First-principles data

| compound | symmetry | case | theory | remark | result |
|---|---|---|---|---|---|
| Ga4Se3S5 | P1 | +2.4% biaxial strain in the (001) plane | DFT (PBEsol) | - | energy relative to the unstrained cell 4.077 meV/atom; mean in-plane stress, positive in tension 1.192 GPa |
| Cs₂K₂Mg₄SbAs₃ | I4mm | biaxial ε_∥ = +1.5%, (001) plane | PBEsol+D3(BJ) | - | energy relative to the unstrained cell 2.244 meV/atom; mean in-plane stress, positive in tension 0.865 GPa |
| Sc₄PSe₃ | Pm-3m | biaxial ε_∥ = +2%, (111) plane | DFT (LDA) | - | energy relative to the unstrained cell 7.254 meV/atom; mean in-plane stress, positive in tension 3.019 GPa |
| ordered Hf₀.₅Zr₀.₅S₂ | P2/m | -3% strain along [010], no Poisson relaxation | rVV10 | - | energy relative to the unstrained cell 9.237 meV/atom; uniaxial stress, positive in tension -4.394 GPa |
| MgPtPd₂ | P4/mmm | biaxial ε_∥ = -2%, (001) plane | vdW-DF-cx | doubtful | energy relative to the unstrained cell 5.806 meV/atom |
| palladium (Pd) | - | biaxial ε_∥ = -0.8%, (110) plane | PET-OMat-S (machine-learned potential) | - | energy relative to the unstrained cell 1.343 meV/atom; mean in-plane stress, positive in tension -1.738 GPa |
| BeZnO₂ | I-42d | biaxial ε_∥ = +1%, (100) plane | DFT (PBEsol) | - | energy relative to the unstrained cell 0.970 meV/atom; mean in-plane stress, positive in tension 2.148 GPa |
| PdSeO4 | C2/c | +3.6% uniaxial strain along [100] | SevenNet-l3i5 (machine-learned potential) | - | energy relative to the unstrained cell 1.230 meV/atom; uniaxial stress, positive in tension 0.702 GPa |
| zinc-blende SiGe | F-43m | +4.5% shear strain between [001] and [110] | vdW-DF-cx | - | energy relative to the unstrained cell 9.274 meV/atom; shear stress 3.056 GPa |
| GaAlNP | R3m | under biaxial strain of +1% in the (0001) plane, other dimensions fixed | DFT (r2SCAN) | - | energy relative to the unstrained cell 2.400 meV/atom; mean in-plane stress, positive in tension 2.505 GPa |
| TaRu₅Si₄ | P4/mmm | under biaxial strain of +1.5% in the (110) plane, other dimensions fixed | GAM | doubtful | energy relative to the unstrained cell 10.41 meV/atom |
| chalcopyrite-type zinc tin phosphide | - | uniaxially strained by +1.6% along [001] | PET-OMat-S (machine-learned potential) | - | energy relative to the unstrained cell 1.364 meV/atom; uniaxial stress, positive in tension 1.165 GPa |
| TaIrGe | F-43m | under biaxial strain of +2% in the (110) plane, other dimensions fixed | DFT (PBEsol) | - | energy relative to the unstrained cell 20.54 meV/atom; mean in-plane stress, positive in tension 8.886 GPa |
| Ca₂PdNiZn | Imm2 | biaxial ε_∥ = -1.5%, (001) plane | PET-OMat-S (machine-learned potential) | - | energy relative to the unstrained cell 2.491 meV/atom; mean in-plane stress, positive in tension -1.308 GPa |
| wurtzite AlSb | P63mc | -2.25% biaxial strain in the (0001) plane, other dimensions held | PET-MAD-S 1.6 (machine-learned potential) | - | energy relative to the unstrained cell 12.52 meV/atom; mean in-plane stress, positive in tension -3.144 GPa |
| Fr₂LuAgBr₆ | Fm-3m | uniaxially strained by +0.75% along [110] | PET-MAD-S 1.6 (machine-learned potential) | - | energy relative to the unstrained cell 0.153 meV/atom; uniaxial stress, positive in tension 0.188 GPa |